Calculated properties

| Compound | Symmetry | Case | Method | Average DOS within approximately ±0.4 eV of the Fermi level [states/eV per atom] |
|---|---|---|---|---|
| Nb3Mo5CN7 | #6 | neutral C-on-N antisite defect (site 3 of 7), 32-atom cell | r2SCAN+D3(BJ)-ATM | 0.283 |
| CaF2-type platinum dialuminide | - | Mg-on-Al substitution, 1 in 16 | r2SCAN+rVV10 | 0.368 |
| Ba5Zn6 | #187 | - | DFT-PBEsol | 0.841 |
| Cu3SbSe4 | #121 | Pt-on-Sb substitution, 1 in 4 | DFT-PBEsol | 0.426 |